Computed values

At the GGA-PBEsol level, ScK2H5 in P4/mmm (remark: doubtful) shows an effective mass of electrons of 1.03 m_e. According to GFN1-xTB (tight binding), open-framework silicon (Si24) (-0.8% [001] uniaxial strain) has an effective mass of electrons of 0.37 m_e. In the lab, unstrained Si (phase not stated) shows an electron mass of 0.19 m_e (lowest value of the anisotropic mass). According to rev-vdW-DF2, C6H5NO3 in P2_1/m (at 4 GPa) has an effective mass of electrons of 1.60 m_e. According to GGA-PBEsol, Ag3Rb2CsAs2 in R-3m ((0001) plane strained biaxially by -3%) has an effective mass of electrons of 0.22 m_e.